Within AM05, Al₂GaIn₅P₆Sb₂ (Pm, #6) is found to have a ΔH_mix relative to In₃AlP₃Sb (R3m) and Ga₃AlP₃Sb (R3m) of 15.90 meV/atom.